Mo6AlGe (space group #200); r2SCAN meta-GGA; cell parameter a: 4.940 angstrom; calculated density: 9.303 g/cm³; mean nearest-neighbour distance: 2.542 angstrom
CoPt4Ni (space group #123), +2.25% uniaxial deformation along [100]; DFT (PBEsol); unit-cell parameter c: 11.07 angstrom; calculated density: 18.09 g/cm³; mean nearest-neighbour distance: 2.597 angstrom; minimum distance from Co to its nearest neighbors: 2.605 angstrom; maximum first-shell Co–neighbour separation r_max: 2.761 angstrom; average transverse strain: -0.708 %